{"formula": "TaNbBi2", "sg": "Pmm2", "case": "-1% biaxial strain in the (010) plane", "xc": "HSE06 hybrid DFT", "volume [Å³/atom]": 22.3}
{"formula": "TaVSn₂", "sg": "I4mm", "xc": "PBEsol+DMFT", "largest lasting moment of a d shell in the paramagnet [μB]": 0.405, "largest instantaneous moment of a d shell [μB]": 1.886, "mass enhancement of the quasiparticles": 1.243}
{"formula": "BaMg2AgAl", "sg": "I4mm", "xc": "SOGGA", "volume [Å³/atom]": 26.0}
{"formula": "Sr₂Pb₄Sb₃As", "sg": "Cm", "xc": "AM05", "formation energy [eV/atom]": -0.48}
{"formula": "CdCN₂ (cadmium cyanamide)", "sg": "R3̄m", "case": "-1.5% uniaxial strain along [11-20]", "xc": "GGA-PBEsol", "lowest optical phonon at the zone centre (negative if imaginary) [cm⁻¹]": 185.8, "mean electronic relative permittivity": 4.627, "long-wavelength refractive index (mean over directions)": 2.151}
{"formula": "Sr3Bi2Se6", "sg": "R-3m", "xc": "vdW-DF-cx", "computed band gap [eV]": 0.66}
{"formula": "AuGeSb", "sg": "P3m1", "case": "on the lattice of AuGeAs", "xc": "HSE06 hybrid DFT", "density of states within about 0.2 eV of the Fermi level [states/eV per atom]": 0.324, "mean Fermi velocity [10⁵ m/s]": 13.52}
{"formula": "CaMg₃La₂", "sg": "P4/mmm", "xc": "optPBE-vdW", "density of states within about 0.2 eV of the Fermi level [states/eV per atom]": 0.946, "Drude plasma energy (mean over directions) [eV]": 2.625, "Drude plasma energy (in the basal plane) [eV]": 2.614, "Drude plasma energy (along c) [eV]": 2.647, "resistivity times mean free path, ρλ (mean over directions) [10⁻¹⁶ Ω m²]": 23.83, "resistivity times mean free path, ρλ (in the basal plane) [10⁻¹⁶ Ω m²]": 23.57}
{"formula": "Ca₂MgS₃", "sg": "P3̄m1", "xc": "GGA-PBEsol", "remark": "without LO-TO splitting", "highest zone-center phonon [cm-1]": 342}
{"formula": "Ag₂CdZrS₄", "sg": "I4̄2m", "case": "-1% biaxial strain in the (100) plane", "xc": "r2SCAN meta-GGA", "computed smallest direct gap [eV]": 1.789}
{"formula": "TaPt₃", "sg": "Pm3̄m", "xc": "r2SCAN meta-GGA", "density [g/cm³]": 20.32, "mean distance to the nearest neighbour [Å]": 2.808, "lattice constant a [Å]": 3.971, "mean distance from the Pt site to its 12 nearest neighbours [Å]": 2.808}
{"formula": "Eu₄SSe₂Te", "sg": "Cmmm", "xc": "GGA-PBEsol", "lowest optical phonon at the zone centre (negative if imaginary) [cm⁻¹]": 61.24}